DFT results

According to rev-vdW-DF2, *CH3C(CH)OH → *CH2C(CH)OH + *H over Ru(10-11) (remark: this method missed its lab check) has a forward activation barrier from the adsorbed reactant of 0.60 eV. According to r²SCAN+rVV10//rev-vdW-DF2, the reaction SiHOC(CH3)(CHC(CH3)(O))* → SiOC(CH3)(CHC(CH3)(O))* + H* on Ni/Si-terminated NiSi(010) (axes b < a < c) (remark: the same calculation in rev-vdW-DF2 missed its lab check) has a forward activation barrier from the adsorbed reactant of 0.51 eV. According to RPBE//rev-vdW-DF2, the reaction cyclo[CH2CH2CH2CH2CH]* → cyclo[CH2CH2CH2CHCH]* + H* on Si-terminated TiSi(210) (axes b < c < a) has a forward activation barrier from the adsorbed reactant of 0.65 eV. According to RPBE//rev-vdW-DF2, SiI2N(CH3)2* → N(CH3)2* + SiI2* on the Si-terminated C49-TiSi2(021) surface (a < c < b) (remark: the saddle has no imaginary mode on a rigid slab; further bonds break past the saddle) has a forward activation barrier from the adsorbed reactant of 0.32 eV. At the RPBE//rev-vdW-DF2 level, the formation of surface-bound cyclopentadiene and H* from cyclo[CH2CH2CHCHCH]* on IrAl(110) terminated by both aluminum and iridium shows a forward activation barrier from the adsorbed reactant of 0.65 eV. At the optB88-vdW//rev-vdW-DF2 level, AlBrI* → AlBr* + I* on Al/Sc-terminated Al3Sc(111) (remark: the same calculation in rev-vdW-DF2 missed its lab check) shows a forward activation barrier from the adsorbed reactant of 0.07 eV. According to optB88-vdW//rev-vdW-DF2, CH3NH* → CH2NH* + H* on the Si-terminated NbSi2(10-12) surface (remark: the same calculation in rev-vdW-DF2 missed its lab check) has a forward activation barrier from the adsorbed reactant of 1.45 eV. At the r²SCAN+rVV10//rev-vdW-DF2 level, *W(C2H5)Cl4 → *W(C2H4)Cl4 + *H over W(110) (remark: the same calculation in rev-vdW-DF2 missed its lab check) shows a forward activation barrier from the adsorbed reactant of 0.81 eV. According to optB88-vdW//rev-vdW-DF2, the reaction N2O* → N2* + O* on Rh(111) (remark: the same calculation in rev-vdW-DF2 missed its lab check) has a forward activation barrier from the adsorbed reactant of 0.10 eV and an apparent activation barrier, referenced to the gas-phase reactant of -0.47 eV. At the optB88-vdW//rev-vdW-DF2 level, the reaction SiH3N(CH3)2* → SiH2N(CH3)2* + H* on Si-terminated tetragonal MoSi2(112) (remark: the same calculation in rev-vdW-DF2 missed its lab check; the saddle has no imaginary mode on a rigid slab) shows a forward activation barrier from the adsorbed reactant of 0.47 eV and an apparent activation barrier, referenced to the gas-phase reactant of -0.84 eV. At the rev-vdW-DF2 level, the reaction NH2NH* → NH2N* + H* on Ir(211) (remark: this method missed its lab check) shows a forward activation barrier from the adsorbed reactant of 1.16 eV. At the rev-vdW-DF2 level, MoO(CH3)Cl2* dissociation into MoOCl2* and CH3* on Mo(110) (remark: this method missed its lab check; a bond is so stretched that an adsorbate may be little more than its pieces; the barrier may be far too high, as the path may not begin at the reactant's lowest pose; further bonds break past the saddle) shows a forward activation barrier from the adsorbed reactant of 0.35 eV. At the r²SCAN+rVV10//rev-vdW-DF2 level, the reaction Mo(NH2)(HF)F5* → Mo(NH2)F5* + HF* on Mo/N-terminated β-Mo2N(001) (remark: the same calculation in rev-vdW-DF2 missed its lab check; may include the slab's own magnetism) shows a forward activation barrier from the adsorbed reactant of 0.31 eV. At the RPBE//rev-vdW-DF2 level, the reaction SiH2Cl2* → SiH2Cl* + Cl* on Si-terminated CoSi2(111) precovered with 6.3 CH2CHCH2 per nm² (supercell area of 1.12 nm²) (remark: the surface itself rearranges; the layer rearranges into a higher form than its reference, and a lower one may exist; the search may have missed a lower arrangement of the layer; only an estimate, as no saddle converged; the reactant is unbound in this method, so this means little) shows a forward activation barrier from the adsorbed reactant of 8.60 eV. According to rev-vdW-DF2, the reaction C2H5* → CH3CH* + H* on N-terminated ε-TaN(10-11) (remark: this method missed its lab check) has a forward activation barrier from the adsorbed reactant of 0.80 eV. At the RPBE//rev-vdW-DF2 level, the reaction CH3CHC* → CH2CHC* + H* on Ni-terminated δ-Ni2Si(100) (axes b < a < c) shows a forward activation barrier from the adsorbed reactant of 1.14 eV.